[rev-vdW-DF2] the reaction CH2C* → CH2* + C* on Rh(111): C–C distance at the transition state (breaking bond) = 1.95 Å, magnitude of the TS imaginary frequency with the slab atoms held fixed = 395 cm-1, transition-state net Bader charge of the adsorbate = -0.47 e, ZPE difference between transition state and initial state = -0.09 eV